Computed values

[r2SCAN+U] maricite-type sodium iron phosphate: mean electron mass = 11.00 electron masses
[r2SCAN] Ac₂IF₅ (space group Immm, No. 71): mean electron mass = 0.39 electron masses
[r2SCAN+rVV10] RbMg₂In₂Cl₇ (space group C2/m, No. 12): mean electron mass = 0.99 electron masses
[r2SCAN+rVV10] Ag2GaAsSe4 (space group I-4): mean electron mass = 0.58 electron masses
[r2SCAN] CaMgSc₄O₈ (space group R3m, No. 160): mean electron mass = 1.00 electron masses
[r2SCAN] Y₄Ti₃GeO₁₄ (space group R-3m, No. 166): mean electron mass = 2.20 electron masses
[r2SCAN+rVV10] C₈H₁₂Cl₆N₆O₂Sn (space group P-1, No. 2): mean electron mass = 4.00 electron masses
[r2SCAN+U] MgNiF₄ (space group Cmmm, No. 65): mean electron mass = 27.00 electron masses
[r2SCAN+U+rVV10] KNiScCl6 (space group P312): mean electron mass = 17.00 electron masses
[r2SCAN+rVV10] C₄₀H₃₂N₂O₂ (space group C2, No. 5): mean electron mass = 8.30 electron masses
[r2SCAN] strontium pyrotantalate (space group Cmc2₁, No. 36): mean electron mass = 0.93 electron masses
[r2SCAN+rVV10] C₄H₈Cl₃GaO (space group P2₁/m, No. 11): mean electron mass = 1.30 electron masses
[r2SCAN] BaCaReN₃ (space group P6₃/mmc, No. 194): mean electron mass = 2.20 electron masses
[r2SCAN+rVV10] Ba₂SmInTe₅ (space group Cmc2₁, No. 36): mean electron mass = 0.26 electron masses
[r2SCAN+U+rVV10] Cs₂MnCl₅ (space group I4mm, No. 107): mean electron mass = 3.70 electron masses
[r2SCAN+rVV10] C₁₀H₁₁N₃O₃ (space group P-1, No. 2): mean electron mass = 7.20 electron masses
[r2SCAN] TmTaO4 (space group P2/c): mean electron mass = 2.10 electron masses
[r2SCAN] Ca₂MgH₆ (space group P-3m1, No. 164): mean electron mass = 0.51 electron masses
[r2SCAN] SrMnHfN₃ (space group P2₁/m, No. 11): mean electron mass = 1.40 electron masses
[r2SCAN] TlBa₂AcF₈ (space group I-4m2, No. 119): mean electron mass = 1.50 electron masses
[r2SCAN+U] Ca₃V₂O₇ (space group Cm, No. 8): mean electron mass = 3.40 electron masses
[r2SCAN+U+rVV10] MgVCl₄ (space group P2/m, No. 10): mean electron mass = 6.80 electron masses
[r2SCAN] SrZnBe₂F₈ (space group C2/m, No. 12): mean electron mass = 0.62 electron masses
[r2SCAN] Hf₂ON₂ (space group P1, No. 1): mean electron mass = 0.59 electron masses